Computed values

When magnesium-doped P6₃mc GaN with 2.08% substitution on the gallium sublattice (9.2×10²⁰ dopant atoms/cm³) (neutral dopants on a regular lattice, r2SCAN cell of the dopant-free crystal, SOC off) is calculated with LAK on r²SCAN geometries (remark: not checked against measurements), the distance of EF below the VB edge is 0.120 eV and the depth of the Fermi level below the CBM is 2.849 eV. We ran LAK on r²SCAN+rVV10 geometries on 2H-WSe2 (P63/mmc) with Ta on 3.12% of the W sites (5.0×10²⁰ cm⁻³) (bulk layered crystal, periodic array of neutral dopants, at the undoped r2SCAN+rVV10 lattice, no spin-orbit coupling) (remark: not checked against measurements; the sampled k-points may miss some valleys) and found that its hole Fermi energy (Ev − EF) with the acceptors replaced by host atoms and their holes compensated by jellium is 0.265 eV. We ran TASK on r²SCAN geometries on Ge:B (Fd-3m, [B] = 8.1×10²⁰ cm⁻³, 1.85% of Ge sites) (periodically doped with neutral impurities, r2SCAN cell parameters from before doping, excluding SOC, CB edge read at the L point) (remark: not checked against measurements) and found that its hole Fermi energy (Ev − EF) with the acceptors replaced by host atoms and their holes compensated by jellium is 0.400 eV. When GaN (hexagonal, P63mc) with 2.78% Mg occupancy on the Ga site (1.2×10²¹ cm⁻³) (neutral dopants on a regular lattice, r2SCAN cell of the dopant-free crystal, SOC off) is calculated with TASK on r²SCAN geometries (remark: not checked against measurements), the distance of EF below the VB edge is 0.139 eV and the depth of the Fermi level below the CBM is 3.166 eV. We ran TASK on r²SCAN geometries on InAs (space group F-43m) doped with 5.6×10²⁰ cm⁻³ Cd occupying 3.12% of the In sublattice (periodically arranged neutral impurities, cell dimensions from r2SCAN+rVV10 for the undoped crystal, no spin-orbit interaction) (remark: not checked against measurements) and found that its hole Fermi energy (Ev − EF) with the acceptors replaced by host atoms and their holes compensated by jellium is 0.187 eV. We ran HSE06 on r²SCAN geometries on GaAs (F-43m) with Be on 3.12% of the Ga sites (6.9×10²⁰ cm⁻³) (periodic array of neutral dopants, at the undoped r2SCAN lattice, no spin-orbit coupling) (remark: not checked against measurements) and found that its hole Fermi energy (Ev − EF) with the acceptors replaced by host atoms and their holes compensated by jellium is 0.232 eV. When SiGe (space group F-43m) doped with 7.3×10²⁰ cm⁻³ Al occupying 3.12% of the Ge sublattice (periodically doped ordered alloy, neutral impurities, r2SCAN cell parameters from before doping, excluding SOC) is calculated with LAK on r²SCAN geometries (remark: not checked against measurements), the depth of EF below the valence-band edge for rigid undoped-host bands with the same hole count is 0.289 eV and the rigid-band density of states at the Fermi level of the undoped host at the same hole concentration is 4.1e+21 per eV per cm³. We ran r²SCAN on InP (F-43m) with Mg on 1.56% of the In sites (3.1×10²⁰ cm⁻³) (periodic array of neutral dopants, at the undoped r2SCAN+rVV10 lattice, no spin-orbit coupling) (remark: not checked against measurements) and found that its depth of EF below the valence-band edge for rigid undoped-host bands with the same hole count is 0.112 eV and its rigid-band density of states at the Fermi level of the undoped host at the same hole concentration is 4.2e+21 per eV per cm³. We ran r²SCAN on GaAs (space group F-43m) doped with 3.4×10²⁰ cm⁻³ Cd occupying 1.56% of the Ga sublattice (neutral dopants on a regular lattice, r2SCAN cell of the dopant-free crystal, SOC off) (remark: not checked against measurements) and found that its distance of EF below the VB edge is 0.136 eV and its depth of the Fermi level below the CBM is 1.018 eV. When Si:Ga (Fd-3m, [Ga] = 2.3×10²⁰ cm⁻³, 0.463% of Si sites) (neutral dopants on a regular lattice, r2SCAN cell of the dopant-free crystal, SOC off) is calculated with TASK on r²SCAN geometries (remark: not checked against measurements), the hole Fermi energy (Ev − EF) with the acceptors replaced by host atoms and their holes compensated by jellium is 0.133 eV. When GaAs (space group F-43m) doped with 8.1×10²⁰ cm⁻³ Mg occupying 3.7% of the Ga sublattice (neutral dopants on a regular lattice, r2SCAN cell of the dopant-free crystal, SOC off) is calculated with TASK on r²SCAN geometries (remark: not checked against measurements), the hole Fermi energy (Ev − EF) with the acceptors replaced by host atoms and their holes compensated by jellium is 0.263 eV. We ran TASK on r²SCAN geometries on SiGe (F-43m) with In on 3.12% of the Ge sites (7.3×10²⁰ cm⁻³) (ordered alloy, periodic array of neutral dopants, at the undoped r2SCAN lattice, no spin-orbit coupling) (remark: not checked against measurements) and found that its depth of EF below the valence-band edge for rigid undoped-host bands with the same hole count is 0.329 eV and its rigid-band density of states at the Fermi level of the undoped host at the same hole concentration is 3.6e+21 per eV per cm³. We ran LAK on r²SCAN geometries on InAs (space group F-43m) doped with 2.8×10²⁰ cm⁻³ Ge occupying 1.56% of the As sublattice (periodically arranged neutral impurities, cell dimensions from r2SCAN+rVV10 for the undoped crystal, no spin-orbit interaction) (remark: not checked against measurements) and found that its hole Fermi energy (Ev − EF) with the acceptors replaced by host atoms and their holes compensated by jellium is 0.111 eV. When Si:B (Fd-3m, [B] = 9.2×10²⁰ cm⁻³, 1.85% of Si sites) (neutral dopants on a regular lattice, r2SCAN cell of the dopant-free crystal, SOC off) is calculated with LAK on r²SCAN geometries (remark: not checked against measurements), the distance of EF below the VB edge is 0.282 eV and the depth of the Fermi level below the CBM is 1.403 eV. When SiGe (space group F-43m) doped with 3.7×10²⁰ cm⁻³ Al occupying 1.56% of the Ge sublattice (periodically doped ordered alloy, neutral impurities, r2SCAN cell parameters from before doping, excluding SOC) is calculated with r²SCAN (remark: not checked against measurements), the depth of EF below the valence-band edge for rigid undoped-host bands with the same hole count is 0.190 eV and the rigid-band density of states at the Fermi level of the undoped host at the same hole concentration is 3e+21 per eV per cm³. When Ge:Tl (Fd-3m, [Tl] = 6.8×10²⁰ cm⁻³, 1.56% of Ge sites) (periodically doped with neutral impurities, r2SCAN cell parameters from before doping, excluding SOC, CB edge read at the L point) is calculated with LAK on r²SCAN geometries (remark: not checked against measurements), the depth of EF below the valence-band edge for rigid undoped-host bands with the same hole count is 0.322 eV and the rigid-band density of states at the Fermi level of the undoped host at the same hole concentration is 3.5e+21 per eV per cm³.